{"compound": "dissociative electron attachment to gas-phase HCOCl yielding HCO⁻ + Cl", "method": "CCSD(T)//ωB97X-D3(BJ)", "remark": "not checked against measurements", "thermochemical threshold energy at 0 K [eV]": 3.17}
{"compound": "vapor-phase conversion of Ga(CH3)3 and AlI3 into Ga(CH3)2I and Al(CH3)I2 by exchange of ligands", "method": "ωB97X-D3(BJ)", "Ga-C distance (reacting bond in the first reactant) [Å]": 1.97, "Ga-C Mayer bond order (reacting bond in the first reactant)": 1.03, "Hirshfeld charge on the Ga in the first reactant [e]": 0.52, "Al-I distance (reacting bond in the second reactant) [Å]": 2.43, "Al-I Mayer bond order (reacting bond in the second reactant)": 1.29, "Hirshfeld charge on the Al in the second reactant [e]": 0.35}
{"compound": "InGaZnO4 (amorphous, low density, 4.75 g/cm³)", "system": "O atom (bonded to 1 In and 2 Ga; 3.36 Å from the defect) at an O vacancy (charge +2; the missing O was bonded to 2 In and 1 Ga; nearest metals Ga at 1.7 Å, In at 2.5 Å, In at 2.7 Å, Zn at 3.1 Å and In at 3.4 Å)", "method": "DFT-r2SCAN", "remark": "not checked against measurements; a learned potential made the glass; without the cell's charged background, about 0.2 eV higher per unit of positive charge; with the core hole its sign may differ", "initial-state O 1s binding-energy shift (relative to its element's mean in the defect-free film) [eV]": 0.27, "initial-state O 1s binding-energy shift (relative to the same atom without the defect) [eV]": 0.20}
{"compound": "polar orthorhombic (Pca21) HfO2 with La on 12.5% of the cation sites and F on 6.25% of the anion sites", "system": "stress-free, one quasi-random Hf28La4O60F4 cell, uniform polarization reversal with the polar and spacer layers swapping roles", "method": "DFT (LDA)", "remark": "not checked against measurements", "energy of the reversed state relative to the start, with the dopants left in place [meV per formula unit]": 73.3, "spontaneous polarization (half the charge switched along c) [μC/cm²]": 46.4}
{"compound": "Ti + Mn system (two neutral atoms in free space)", "system": "lowest-energy state found, with respect to the isolated atoms", "method": "scalar-relativistic Hartree-Fock", "remark": "not checked against measurements", "interaction energy (0.5 Å apart) [eV]": 1034.7, "interaction energy (0.6 Å apart) [eV]": 535.6, "interaction energy (0.7 Å apart) [eV]": 287.5, "interaction energy (0.8 Å apart) [eV]": 162.3, "interaction energy (0.9 Å apart) [eV]": 97.08, "interaction energy (1 Å apart) [eV]": 60.90}
{"compound": "the gas-phase reaction Zn(NEtMe)2 → ZnH(NEtMe) + MeN=CHMe", "method": "transition-state theory on r2SCAN-D4//PBE0-D3(BJ)", "remark": "not checked against measurements", "log10 of the high-pressure rate constant in s⁻¹ (200 °C)": -4.5, "log10 of the high-pressure rate constant in s⁻¹ (300 °C)": -1.3, "log10 of the high-pressure rate constant in s⁻¹ (400 °C)": 0.9}
{"compound": "the gas-phase dissociative ionization e⁻ + RuH2F2 → RuHF2⁺ + H + 2 e⁻", "method": "CCSD(T)//ωB97X-D3(BJ)", "remark": "not checked against measurements", "thermochemical threshold energy at 0 K [eV]": 13.06}
{"compound": "subsurface interstitial H under the Cu(110) surface", "system": "1.8 H atoms/nm², most stable site up to 2.15 Å deep", "method": "rev-vdW-DF2", "vibrational frequency of H in the fixed host (lowest of three modes) [cm⁻¹]": 660, "vibrational frequency of H in the fixed host (middle of three modes) [cm⁻¹]": 675, "vibrational frequency of H in the fixed host (highest of three modes) [cm⁻¹]": 727}
{"compound": "the gas-phase dissociative ionization e⁻ + InCl2(StBu) → InCl2 + StBu⁺ (rearranged) + 2 e⁻", "method": "B2GP-PLYP-D3(BJ)//ωB97X-D3(BJ)", "remark": "not checked against measurements", "thermochemical threshold energy at 0 K [eV]": 9.29}
{"compound": "thermal ALD cycle IrCl(CO)3 / purge / H2O2 / purge for Ir on Ir(111)", "system": "doses: 10 Pa for 2 s then 100 Pa for 10 s, with 5 s purges", "method": "a mean-field microkinetic model on RPBE//rev-vdW-DF2 (worse than guessing on published processes)", "remark": "this model missed its lab check; the model has no sink for the precursor's carbon, so any that stays limits growth; unlimited, CVD-like growth from an endless supply of gas", "net Ir growth per cycle (400 °C) [atoms/nm²]": 480}
{"compound": "otherwise H-saturated Si(001)(2×1)", "system": "reaction SiH2Cl* → SiH* + HCl(g) (elimination from an adsorbed fragment; the group's Cl leaves with one of its own H atoms) at the two atoms of one dimer (Si-SiH2Cl and Si-H), 2.36 nm² supercell", "method": "ωB97M-V//r2SCAN+rVV10 with a CCSD(T) cluster correction", "remark": "not checked against measurements", "reaction energy (to the separated products) [eV]": 2.88, "reaction energy (to the adsorbed products, before desorption) [eV]": 2.69, "desorption energy of the gaseous product [eV]": 0.19}
{"compound": "a free-standing (112) film of 6 cation layers cut from anatase (I41/amd) TiO2", "system": "with 1 × (O replaced by NH) on each face per 29 Å² cell", "method": "HSE06 on r2SCAN+rVV10 geometries", "remark": "not checked against measurements; sensitive to the arrangement of H", "magnitude of the difference between its faces' vacuum levels [eV]": 0.01, "change in ionisation energy from the bare film (from the bulk band edge, mean of both faces) [eV]": -1.00}
{"compound": "alpha-quartz silica", "space_group": "#154", "system": "defect pair of a hydrogen interstitial defect and a substitutional zirconium impurity at the silicon site (H(i)–Zr(Si)), defect charge 0, electron spin 1/2, point symmetry ~C1", "method": "PBEsol on HSE06 geometries", "remark": "this charge is never the stable one", "net spin on all the H atoms [electrons]": 0.03, "net spin on all the O atoms [electrons]": 0.34, "net spin on all the Si atoms [electrons]": 0.10, "net spin on all the Zr atoms [electrons]": 0.53}
{"compound": "carbon", "space_group": "#227", "system": "substitutional silver dopant (AgC), uncharged, 3 unpaired e⁻", "method": "r2SCAN + T-matrix and Boltzmann transport", "remark": "this method missed its lab check; leaves out scattering by the defect's spin or reorientation", "lattice thermal conductivity at 300 K (1e17 defects/cm³) [W/(m K)]": 2310, "lattice thermal conductivity at 300 K (1e18 defects/cm³) [W/(m K)]": 2170, "lattice thermal conductivity at 300 K (1e19 defects/cm³) [W/(m K)]": 1520, "lattice thermal conductivity at 300 K (1e20 defects/cm³) [W/(m K)]": 507}
{"compound": "elementary step Al(C2H5)F2* + * → AlF2* + C2H5* on Al-terminated RuAl(100)", "method": "RPBE//rev-vdW-DF2", "remark": "this method puts whole depositions too far uphill", "reaction energy (each species adsorbed separately) [eV]": 0.77}
{"compound": "single In adatom on suspended graphene with a 555-777 divacancy (3 pentagons, 3 heptagons)", "system": "at the site where it adsorbs", "method": "r2SCAN+rVV10", "remark": "this method missed its lab check", "distance from the sheet's mid-plane [Å]": 2.39}
{"compound": "amorphous Si3N4 with 4.3 NH2 and 4.3 NH per nm²", "system": "reaction N-H* + Ru(PhEt)(Et-chd) → N-Ru(Et-chd)(PhEt·H)* (Ru(PhEt)(Et-chd) = (1-ethyl-1,4-cyclohexadiene)(ethylbenzene)ruthenium) at a full inhibitor layer of acetylacetone (enol) (bound by Hacac + NH2* → C5H7O2* + NH3; 3.4 per nm²), 1.16 nm² cell", "method": "HSE06-D3(BJ)//r2SCAN+rVV10", "remark": "not checked against measurements; from a constrained structure, not a true saddle; its edge-sharing tetrahedra may be unusually reactive; one patch of a glass that a learned potential made; the slab has a lower form", "transition-state energy (relative to the separated reactants) [eV]": 7.75, "shift of the transition-state energy by the inhibitor (inhibited less uninhibited surface, each at its best site) [eV]": 6.77}
{"compound": "Ruddlesden-Popper-type Sr5Ti4O13", "system": "(001) film clamped to the lattice of SrMoO3, space group Cmc21, the ideal Ruddlesden-Popper cell's axes a ≤ b", "method": "PBEsol on r2SCAN+rVV10 geometries", "remark": "not checked against measurements", "mean Born effective charge of Sr along a [e]": 2.49, "mean Born effective charge of Sr along b [e]": 2.49, "mean Born effective charge of Sr along c [e]": 2.64, "mean Born effective charge of Ti along a [e]": 6.48, "mean Born effective charge of Ti along b [e]": 6.48, "mean Born effective charge of Ti along c [e]": 6.42}
{"compound": "indium zinc oxide (amorphous, 5 In per 1 Zn)", "system": "O atom (bonded to 3 In; to 4 In without the defect; 3.07 Å from the defect) at an O vacancy (charge +2; the missing O was bonded to 3 In; nearest metals In at 2.0 Å, In at 2.3 Å, In at 2.7 Å, In at 3.2 Å and In at 3.3 Å)", "method": "DFT-r2SCAN", "remark": "such values missed their lab check; a learned potential made the glass; the sign means little, as η is near 1", "quadrupole coupling C_Q of ¹⁷O [MHz]": -2.06, "field-gradient asymmetry η": 0.98}
{"compound": "hexafluorobutadiene adsorbed on 4H-SiC(0001), with one OH on each top Si atom", "system": "adsorbed without dissociation, 1.02/nm²", "method": "r2SCAN+rVV10", "remark": "an idealized termination", "deformation energy of the surface [eV]": 0.01, "deformation energy of the adsorbate [eV]": 0.06, "interaction energy of the deformed adsorbate and surface [eV]": -0.58, "nonlocal dispersion term of the adsorption energy [eV]": -0.35}
{"compound": "bare TiN(100)", "system": "MoO2Cl2 adsorbed on a full inhibitor layer of butylamine (bound by BuNH2 → C4H10N* + ½ H2; 5.6 per nm²), 1.78 nm² cell", "method": "transition-state theory on r2SCAN+rVV10", "remark": "not checked against measurements; it binds more strongly between the inhibitors; with estimated vibrations", "Arrhenius activation energy of molecular desorption (400 °C) [eV]": 0.51, "log10 of the prefactor of molecular desorption in s⁻¹ (400 °C)": 16.4, "log10 of the rate constant of molecular desorption in s⁻¹ (250 °C)": 11.5, "log10 of the rate constant of molecular desorption in s⁻¹ (400 °C)": 12.6}
{"compound": "3L-MoS2 in the AbA/BcB/CaC configuration", "system": "anions in capital letters, lowest plane first, field D/ε0 applied along the stacking axis, positive bottom to top, atoms not allowed to move, steps give the vacuum over the slab relative to that under it, omitting the drop the field alone would produce", "method": "DFT (LDA)", "remark": "not checked against measurements", "electrostatic potential step at -2 V/nm [mV]": -3290.7, "electrostatic potential step at -1 V/nm [mV]": -1728.0, "electrostatic potential step at -0.4 V/nm [mV]": -792.1, "electrostatic potential step at 0 V/nm [mV]": -168.0, "electrostatic potential step at 0.4 V/nm [mV]": 455.9, "electrostatic potential step at 1 V/nm [mV]": 1391.9}
{"compound": "product complex of the gas-phase reaction Si(OCH3)3(CH2CH2CH3) + Si(NH2)4 → Si(NH2)3(NHSi(OCH3)2(CH2CH2CH3)) + CH3OH", "system": "singlet; second reactant: a molecular model of an amino group; surface modeled: silicon nitride", "method": "r2SCAN-D4//ωB97X-D3(BJ)", "remark": "not checked against measurements", "enthalpy at 298 K relative to the separated reactants [kJ/mol]": -3.5}
{"compound": "non-crystalline In–Ga–Zn oxide with [In]:[Ga]:[Zn] = 5:1:6", "system": "Zn atom (bonded to 4 O at 1.91 to 2.07 Å), sample 2, generated by quenching, no defect introduced", "method": "LAK on r2SCAN geometries", "remark": "such values missed their lab check; a learned potential made the glass", "quadrupole coupling C_Q of ⁶⁷Zn [MHz]": 31.4}